DFT results

Q: What does DFT-r2SCAN give for β-Ba2TiO4?
A: The density ρ is 5.16 g/cc, the signed distance to the hull of all other phases (positive above) is -22 meV per atom and the cohesive energy per atom is 6.15 eV per atom.
Measurements on it find a density of 5.3 g/cm³ (pycnometric).